Simulation summary

Hartree-Fock predicts that CdMg2Zn2O5 (C2) (remark: doubtful: it includes the strain energy of another functional's geometry) has an E_mix (ref. CdZn4O5 and CdMg4O5, both I-4) of -4.101 meV/atom.